Calculated properties

monoclinic Ni4Rh5 in C2/m by PET-OMat-S (machine-learned potential) -> formation energy per atom 0.04 eV per atom
Ba2Lu2S5 in Ima2 by SevenNet-0 (machine-learned potential) -> formation energy per atom -2.06 eV per atom
tetragonal HfPd8 in I4/mmm by DFT (PBEsol) -> formation energy per atom -0.45 eV per atom
trigonal AuPtSb2 in P-3m1 by MS2 -> formation energy per atom -0.28 eV per atom